DFT results

In2ZnCu2S5 (space group Cm, monoclinic), neutral V_S, 2a site (0.7, 0, 0.98), S-rich conditions by DFT (r2SCAN) -> unrelaxed formation energy 3.42 eV, change of net moment 0.0 μB
carbon (C) (space group Fd-3m, cubic), Be_C–C_i center by DFT (r2SCAN) (remark: Be_C–C_i(0) has rearranged away from the named sites) -> metastable transition level above valence band (+1/0) 2.37 eV, metastable transition level above valence band (0/-1) 3.66 eV
Sc2Y2O(1 1 0) surface (space group P4/mmm, tetragonal), outermost layer half a plane of Sc2O, subsurface 2 Y by DFT (r2SCAN) -> outer atoms move out from slab middle (Sc) -0.05 Å, outer atoms move out from slab middle (O) -0.25 Å
lanthanum disilicate (La2Si2O7) (space group C2/m, monoclinic), Mg_La by r²SCAN with HSE06 band edges (remark: further charges may be stable) -> emission width at 300 K (electron capture at charge 0) 0.77 eV
Cd0.5Zn0.5S (space group P63mc), random alloy by r²SCAN+rVV10 -> mixing energy 15.0 meV/atom, interaction parameter 0.120 eV per shared site, density 4.56 g/cm³, volume above Vegard's law -0.3 %
Al2Ag2Te3Se (space group C2, monoclinic), Se_Te, 4c position, (x, y, z) = (0.25, 0.73, 0.73), growth chemical potentials minimizing the defect's E_form by r²SCAN+rVV10 with HSE06 band edges -> formation energy with Fermi level at valence band top (charge 0) 0.11 eV
TlTeF5 (space group Pnma) by hybrid DFT (HSE06) -> calculated layer band gap 6.00 eV
yttrium orthovanadate (YVO4) (space group Cmcm, orthorhombic), Mg_Y by DD-RSH-CAM -> transition level above valence band (+1/0) 2.13 eV, transition level below conduction band (+1/0) 4.68 eV, transition level above valence band (0/-1) 2.23 eV, transition level below conduction band (0/-1) 4.58 eV